Within RPBE//rev-vdW-DF2, atomic fluorine adsorbed as a layer on Co(0001) (0.85 nm² cell) (remark: not checked against measurements) is found to have a mean formation energy per adsorbate (15.3 per nm², against F2(g)) of -2.50 eV and a mean formation energy per adsorbate (18.8 per nm², against F2(g)) of -2.24 eV.